crystal; symmetry; theory; remark; formation energy [eV per atom]
Ag2NiSn; P4/nmm; PBEsol; -; -0.06
Cs3CuF5; P4/mbm; PBEsol; doubtful: it includes the strain energy of another functional's geometry; -2.32